Computed values

| Formula | Case | Theory | Remark | Mean energy of the lowest Ta d level in the conduction band (above the valence band edge) [eV] | Bottom of the lowest Ta d level in the conduction band (above the valence band edge) [eV] | Top of the lowest Ta d level in the conduction band (above the valence band edge) [eV] | Filling of the lowest Ta d level in the conduction band [%] | Share on Ta of the lowest Ta d level in the conduction band [%] |
|---|---|---|---|---|---|---|---|---|
| InGaZnO4 (space group R3m) doped with 1.4×10²¹ cm⁻³ Ta on 11.1% of the Ga sites | ordered uncharged dopants in a crystal with separate gallium and zinc layers, r2SCAN-optimized lattice of the undoped material, spin-orbit effects ignored | LAK on r2SCAN geometries | not checked against measurements | 4.14 | 3.99 | 4.18 | 0.0 | 63 |
| In2O3 (Ia-3) doped with tantalum to 9.5×10²⁰ cm⁻³ (3.12% of the indium sites) | neutral dopants periodically arranged on sites of symmetry 2 with 6-fold oxygen coordination, undoped lattice constants from r2SCAN, SOC omitted | LAK on r2SCAN geometries | not checked against measurements; another form is close in energy, and other methods may prefer it | 4.46 | 4.22 | 4.59 | 0.0 | 56 |